- Cs4PrDy2BiSeS7 (space group R3m): r2SCAN meta-GGA mean atomic volume 30.6 Å^3/atom
- ordered In0.25Al0.75Sb (space group I-42m): HSE06 hybrid DFT calculated band gap 1.60 eV
- Ca4RuSi (space group P4/nmm): r2SCAN meta-GGA theoretical density 2.52 g/cm3, crystal binding energy relative to isolated atoms 3.56 eV atom⁻¹
- AgAl(AsO4)F (space group Pnna), temperature: 300, mass of: Al, mass: 47.9: Boltzmann equation in r2SCAN+rVV10, with Al's mass set to 47.9 average frequency-normalised phonon broadening at 300 K from Boltzmann transport in r2SCAN with a modified mass for one element 4.96 %, share of κ_lat due to interband phonon tunnelling at 300 K (r2SCAN, Boltzmann equation, mass substitution on one element) 53.51 %, four-phonon contribution to the total scattering rate of heat-carrying phonons at 300 K with one element's mass modified (BTE, r2SCAN) 16.9 %, mean free path above which phonons carry half of the heat at 300 K (Boltzmann transport equation, r²SCAN, altered mass for one element) 1.5 nm
- KZnP (space group P63/mmc), temperature: 300: Boltzmann equation in r2SCAN+rVV10 BTE-calculated mean phonon thermal conductivity κ_ph at 300 K using the r²SCAN functional 6.96 W/(m·K), lattice thermal conductivity along the least conductive direction at 300 K (dispersion-corrected r2SCAN) 3.01 W/(m·K), lattice thermal conductivity anisotropy κ_max/κ_min at 300 K (dispersion-corrected r2SCAN) 3, mean phonon Γ/ω (r2SCAN+vdW, 300 K) 0.9 %, proportion of κ_L due to wave-like phonon tunnelling at 300 K (Boltzmann equation, r2SCAN) 1.00 %
- PbMg2O4 (space group Pbam): r2SCAN meta-GGA net magnetic moment μ 0.00 Bohr magnetons per atom
- Ni2(AsO4)F (space group Pnnm): r2SCAN+U theoretical density 4.47 g/cm3
- Be2Ge5N8 (space group Pmn2_1): r2SCAN meta-GGA shear modulus 115 GPa, Young's modulus of elasticity 284 GPa
- Sc3C4 (space group P4/m): r2SCAN meta-GGA shear modulus 79 GPa, Young's modulus of elasticity 198 GPa
- Cs2TlAs7 (space group P212121), (011) surface: r2SCAN+rVV10 surface energy per unit area 0.24 J m⁻²
- (10-11) ZrTi2 surface (space group P6/mmm): r2SCAN meta-GGA surface energy per unit area 1.84 J m⁻²
- KNa4(CN2)2(N3) (space group C2/m), (10-1) facet: r2SCAN meta-GGA surface energy per unit area 1.76 J m⁻²
- LiZrPdIn (space group F-43m), temperature: 600, bands: hse06, carriers: holes, doping: 19: strained cells' levels (r2SCAN, without spin-orbit coupling) hole deformation potential Ξ_h 1.2 eV
- BiInO3 (space group Pna21): HSE06 hybrid DFT calculated minimum direct band gap 4.31 eV
- LaAlN2 (space group P212121): r2SCAN meta-GGA mean atomic volume 14.7 Å^3/atom
- (110) TiTaB2 surface (space group P2_1/m): r2SCAN meta-GGA work function Φ 3.98 eV